Within SevenNet-l3i5 (machine-learned potential), BaPbSn2O6 (Pmm2) (-4.5% biaxial strain in the (010) plane) is found to have a strain energy Es of 56.77 meV atom⁻¹ and an average in-plane normal stress (+ tensile, − compressive) of -15.28 GPa.
RbZn4As3 (P4/mmm) (-0.5% biaxial strain in the (001) plane) was studied in GGA-PBEsol, where its strain energy Es equals 0.414 meV atom⁻¹ and its average in-plane normal stress (+ tensile, − compressive) equals -0.489 GPa.
Within MACE-MPA-0 (machine-learned potential), LaIn2BiSe4 (No. 10) (under biaxial strain of -2.4% in the (010) plane) is found to have a strain energy Es of 7.020 meV atom⁻¹ and an average in-plane normal stress (+ tensile, − compressive) of -1.537 GPa.
Within MACE-MPA-0 (machine-learned potential), fluorite CaF2 (under biaxial strain of -1.5% in the (110) plane) is found to have a strain energy Es of 2.428 meV atom⁻¹ and an average in-plane normal stress (+ tensile, − compressive) of -1.893 GPa.
TaP (I41md) (+2% uniaxial strain along [001], other dimensions held) was studied in SCAN+rVV10, where its strain energy Es equals 5.223 meV atom⁻¹ and its axial stress under uniaxial loading (tensile positive) equals 5.676 GPa.
Within DFT-LDA, Na2O (Fd-3m) (-1% biaxial strain in the (111) plane) is found to have a strain energy Es of 0.518 meV atom⁻¹ and an average in-plane normal stress (+ tensile, − compressive) of -0.211 GPa.
Within r²SCAN+rVV10, ScGeSbSe4 (R3m) (+1.6% biaxial strain in the (0001) plane) is found to have a strain energy Es of 3.850 meV atom⁻¹ and an average in-plane normal stress (+ tensile, − compressive) of 1.522 GPa.
YAu2GaAl (No. 129) (under biaxial strain of +1.6% in the (001) plane) was studied in GGA-PBEsol (remark: doubtful), where its strain energy Es equals 3.000 meV atom⁻¹.
Within SevenNet-l3i5 (machine-learned potential), In3Al3P2As4 (No. 156) (under biaxial strain of +0.75% in the (0001) plane) is found to have a strain energy Es of 1.058 meV atom⁻¹ and an average in-plane normal stress (+ tensile, − compressive) of 0.880 GPa.
Within PET-OMAD-S (machine-learned potential), Mg2PbCl6 (P-31m) (+3% biaxial strain in the (0001) plane) is found to have a strain energy Es of 7.827 meV atom⁻¹ and an average in-plane normal stress (+ tensile, − compressive) of 1.653 GPa.
Within MACE-MPA-0 (machine-learned potential), Ga3Al4P6As (R3m) (+3.6% biaxial strain in the (0001) plane) is found to have a strain energy Es of 29.80 meV atom⁻¹ and an average in-plane normal stress (+ tensile, − compressive) of 5.962 GPa.
Mn5Co6Ge (No. 71) (-2% [001] uniaxial strain) was studied in PET-OMat-S (machine-learned potential), where its strain energy Es equals 3.848 meV atom⁻¹ and its axial stress under uniaxial loading (tensile positive) equals -5.264 GPa.